Calculated properties

formula	symmetry	case	method	result
CdZn3O4	P-43m	-	AMSET without the carriers' screening of phonons (r2SCAN's bands fitted to HSE06's, with spin-orbit coupling)	μe (AMSET, 900 K) 35 cm²/Vs; maximum n-type power factor at 900 K (AMSET) 4.1 μW/(cm K²); n-type Seebeck coefficient S (10¹⁹ cm⁻³, 900 K, AMSET) -247 μV/K; maximum n-type thermoelectric figure of merit at 900 K for an assumed κL 0.28; electron drift mobility along the second-best axis at T = 900 K from AMSET 35 cm²/Vs; Fröhlich scattering rate for electrons in the pristine material at 900 K 177.7 per ps
Mg3ZnO4	Pm-3m	-	AMSET without the carriers' screening of phonons (r2SCAN's bands fitted to HSE06's, with spin-orbit coupling)	μe (AMSET, 900 K) 15 cm²/Vs; maximum n-type power factor at 900 K (AMSET) 2.2 μW/(cm K²); n-type Seebeck coefficient S (10¹⁹ cm⁻³, 900 K, AMSET) -260 μV/K; maximum n-type thermoelectric figure of merit at 900 K for an assumed κL 0.16; electron drift mobility along the second-best axis at T = 900 K from AMSET 15 cm²/Vs; Fröhlich scattering rate for electrons in the pristine material at 900 K 350.2 per ps
La2Mo3O12	C2/c	-	AMSET without the carriers' screening of phonons (r2SCAN's bands fitted to HSE06's, with spin-orbit coupling)	μe (AMSET, 900 K) 0.0 cm²/Vs; maximum n-type power factor at 900 K (AMSET) 0.6 μW/(cm K²); n-type Seebeck coefficient S (10¹⁹ cm⁻³, 900 K, AMSET) -599 μV/K; maximum n-type thermoelectric figure of merit at 900 K for an assumed κL 0.05; electron drift mobility along the second-best axis at T = 900 K from AMSET 0.0 cm²/Vs; Fröhlich scattering rate for electrons in the pristine material at 900 K 1531.9 per ps
LiVO3	R-3	-	AMSET without the carriers' screening of phonons (r2SCAN's bands fitted to HSE06's, with spin-orbit coupling)	μe (AMSET, 900 K) 0.0 cm²/Vs; maximum n-type power factor at 900 K (AMSET) 3.6 μW/(cm K²); n-type Seebeck coefficient S (10¹⁹ cm⁻³, 900 K, AMSET) -636 μV/K; maximum n-type thermoelectric figure of merit at 900 K for an assumed κL 0.31; electron drift mobility along the second-best axis at T = 900 K from AMSET 1 cm²/Vs; Fröhlich scattering rate for electrons in the pristine material at 900 K 866.2 per ps
MgZnSe2	P-4m2	-	AMSET without the carriers' screening of phonons (r2SCAN's bands fitted to HSE06's, with spin-orbit coupling)	μe (AMSET, 900 K) 54 cm²/Vs; maximum n-type power factor at 900 K (AMSET) 4.3 μW/(cm K²); n-type Seebeck coefficient S (10¹⁹ cm⁻³, 900 K, AMSET) -224 μV/K; maximum n-type thermoelectric figure of merit at 900 K for an assumed κL 0.30; electron drift mobility along the second-best axis at T = 900 K from AMSET 55 cm²/Vs; Fröhlich scattering rate for electrons in the pristine material at 900 K 158.1 per ps
Ac3InS6	Cmc21	-	AMSET without the carriers' screening of phonons (r2SCAN's bands fitted to HSE06's, with spin-orbit coupling)	μe (AMSET, 900 K) 1 cm²/Vs; maximum n-type power factor at 900 K (AMSET) 2.5 μW/(cm K²); n-type Seebeck coefficient S (10¹⁹ cm⁻³, 900 K, AMSET) -518 μV/K; maximum n-type thermoelectric figure of merit at 900 K for an assumed κL 0.21; electron drift mobility along the second-best axis at T = 900 K from AMSET 1 cm²/Vs; Fröhlich scattering rate for electrons in the pristine material at 900 K 781.3 per ps
TlUO2(HSeO3)(SeO3)	P2_1/c	-	AMSET without the carriers' screening of phonons (r2SCAN's bands fitted to HSE06's, with spin-orbit coupling)	μe (AMSET, 900 K) 0.0 cm²/Vs; maximum n-type power factor at 900 K (AMSET) 0.0 μW/(cm K²); n-type Seebeck coefficient S (10¹⁹ cm⁻³, 900 K, AMSET) -604 μV/K; maximum n-type thermoelectric figure of merit at 900 K for an assumed κL 0.00; electron drift mobility along the second-best axis at T = 900 K from AMSET 0.0 cm²/Vs; Fröhlich scattering rate for electrons in the pristine material at 900 K 2027.3 per ps
Mg2SeS	R-3m	temperature: 900, bands: hse06, carriers: electrons, doping: 19	AMSET without the carriers' screening of phonons (r2SCAN's bands fitted to HSE06's, with spin-orbit coupling)	μe (AMSET, 900 K) 14 cm²/Vs; electron drift mobility along the second-best axis at T = 900 K from AMSET 14 cm²/Vs; Fröhlich scattering fraction for electrons in the impurity-free crystal at 900 K 96 %; Fröhlich scattering rate for electrons in the pristine material at 900 K 351.2 per ps; AMSET-calculated mobility at 900 K for an electron concentration of 10¹⁹ cm⁻³ 14 cm²/Vs; electrical conductivity σ calculated with AMSET for 10¹⁹ cm⁻³ electron doping at 900 K 22 S/cm